As substituting for Si in atomic layer 1 of the interface between amorphous Ti0.50Si0.50 and Si (site 2, coordinated by 2 Ti and 2 Si, sample 10) by r2SCAN -> dopant-induced volume change -1.82 Å^3, energy change remaining after removal of the dopant 0.00082 eV, abs(ΔV) remaining after removal of the dopant 0.0051 Å^3
Sb for Ge in plane 4 (site 3, with 2 Ge and 2 Si as neighbours) at a contact of amorphous Ti0.50(Si,Ge)0.50 on Si0.5Ge0.5, sample 22 by r2SCAN -> dopant-induced volume change 7.24 Å^3, energy change remaining after removal of the dopant 0.00076 eV, abs(ΔV) remaining after removal of the dopant 0.18 Å^3
boron impurity occupying silicon site 1 in plane 3, surrounded by 4 Si, at an amorphous Ti0.50Si0.50 contact on silicon (wide sample 1) by r2SCAN -> dopant-induced volume change -10.0 Å^3, energy change remaining after removal of the dopant 0.00035 eV, abs(ΔV) remaining after removal of the dopant 0.39 Å^3
Sb for Si in the film (site 9, with 6 Mo and 2 Si as neighbours) at a contact of amorphous Mo0.33Si0.67 on Si, sample 2 by r2SCAN -> dopant-induced volume change 8.08 Å^3, energy change remaining after removal of the dopant 0.023 eV, abs(ΔV) remaining after removal of the dopant 0.79 Å^3
selenium dopant replacing silicon at site 1 of atomic plane 1 (coordinated by 4 Si) at the interface between silicon and amorphous Pt0.50Si0.50, sample 1 by r2SCAN -> dopant-induced volume change 4.51 Å^3, energy change remaining after removal of the dopant 0.0018 eV, abs(ΔV) remaining after removal of the dopant 0.16 Å^3
indium impurity occupying silicon site 8 in plane 4, surrounded by 4 Si, at an amorphous Ti0.50Si0.50 contact on silicon (wide sample 9) by r2SCAN -> dopant-induced volume change 8.48 Å^3, energy change remaining after removal of the dopant 0.0011 eV, abs(ΔV) remaining after removal of the dopant 0.086 Å^3
P for Si in plane 1 (site 1, with 2 Ti, 1 Ge and 3 Si as neighbours) at a contact of amorphous Ti0.50(Si,Ge)0.50 on Si0.5Ge0.5, sample 4 by r2SCAN -> dopant-induced volume change 0.973 Å^3, energy change remaining after removal of the dopant 0.00082 eV, abs(ΔV) remaining after removal of the dopant 0.12 Å^3
antimony dopant replacing silicon at site 1 of atomic plane 3 (coordinated by 4 Si) at the interface between silicon and amorphous Ti0.33Si0.67, sample 4 by r2SCAN -> dopant-induced volume change 5.18 Å^3, energy change remaining after removal of the dopant 0.00033 eV, abs(ΔV) remaining after removal of the dopant 0.014 Å^3
Se for Si in plane 5 (site 8, with 4 Si as neighbours) at a contact of amorphous Ti0.50Si0.50 on Si, wide sample 1 by r2SCAN -> dopant-induced volume change 1.80 Å^3, energy change remaining after removal of the dopant 0.00049 eV, abs(ΔV) remaining after removal of the dopant 0.26 Å^3
Ga for Si in the film (site 13, with 4 Ti, 2 Ge and 1 Si as neighbours) at a contact of amorphous Ti0.33(Si,Ge)0.67 on Si0.5Ge0.5, sample 4 by r2SCAN -> dopant-induced volume change 0.603 Å^3, energy change remaining after removal of the dopant 0.00069 eV, abs(ΔV) remaining after removal of the dopant 0.066 Å^3
substitutional B on Ge site 3 of plane 3, with 3 Ge and 1 Si nearest neighbors, in sample 13 of an amorphous Ti0.50(Si,Ge)0.50 contact to Si0.5Ge0.5 by r2SCAN -> dopant-induced volume change -12.6 Å^3, energy change remaining after removal of the dopant 0.00068 eV, abs(ΔV) remaining after removal of the dopant 0.18 Å^3
substitutional S on Si site 1 (2 Ge and 2 Si neighbors) in layer 1 of the a-Ti0.50(Si,Ge)0.50/Si0.5Ge0.5 interface (sample 11) by r2SCAN -> dopant-induced volume change -0.559 Å^3, energy change remaining after removal of the dopant 0.00018 eV, abs(ΔV) remaining after removal of the dopant 0.085 Å^3